| compound | symmetry | method | remark | direction-averaged hole mass mh (harmonic mean) [mₑ] |
|---|---|---|---|---|
| Y3InO6 | R3, #146 | r2SCAN | doubtful | 4.063 |
| CaYAuTe3 | Cmcm, #63 | LDA | - | 0.249 |
| MgBeZn4S6 | P3m1, #156 | PBEsol+U | - | 0.587 |
| K2Li2TiSe4 | C2/m, #12 | r2SCAN | doubtful | 0.476 |